Computed values

r²SCAN run on F on O's site in amorphous In-Ga oxide (In:Ga = 3:1) (remark: a learned potential made the glass; not checked against measurements) finished: intersite standard deviation of the energy change on filling the oxygen vacancy (per ½F₂ consumed, vacant site charge +2, filled site charge +1, εF at the CBM) = 0.43 eV